Simulation summary

single-layer MoSi₂N₄ on an In (001) electrode by r2SCAN+rVV10 → unrelaxed W_sep 0.294 J/m², equilibrium interlayer distance deq 3.544 angstrom, work function Φ of the contact 4.050 eV, vacuum level change (sheet-covered minus bare surface) -0.290 eV
single-layer MoSi₂N₄ on a Ti (112̄0) electrode by r2SCAN+rVV10 → unrelaxed W_sep 0.731 J/m², equilibrium interlayer distance deq 2.426 angstrom, work function Φ of the contact 3.326 eV, vacuum level change (sheet-covered minus bare surface) 0.074 eV